First-principles data

trigonal diruthenium trisilicide in P-3m1, No. 164; DFT (PBEsol); formation energy: -0.4 eV per atom
monoclinic Sr2GeO2Te2 in C2/m, No. 12, under 6 GPa; DFT (r2SCAN); calculated VBM–CBM gap: 0.9 eV
Tl2MnSiTe4 in I-42m; DFT (LDA); maximum site-projected spin moment: 4.326 μB
trigonal Rh2Ga2Sn in P-3m1, No. 164; DFT (r2SCAN); ρ: 9.107 g/cc; mean nearest-neighbour distance: 2.506 Å; unit-cell edge length a: 4.362 Å; unit-cell parameter c: 5.135 Å; Ga-site bond length averaged over the 11 nearest neighbours: 2.854 Å
tetragonal URuGa5 in P4/mmm, No. 123; DFT (r2SCAN) (remark: not the ground state); net magnetization: 0.3 Bohr magnetons per atom
tetragonal Co3AgAl4 in P4/mmm, No. 123, under 6 GPa; HLE17; electronic density of states near the Fermi level (within about 0.2 eV): 0.491 states/eV per atom
orthorhombic Ga4GeSb2Te in Fmm2, No. 42, chemically ordered, Fmm2; GW (G₀W₀@r²SCAN); calculated VBM–CBM gap: 0.7 eV
KAlSeTe in P2221; PET-OMat-S (machine-learned potential); formation energy: -0.9 eV per atom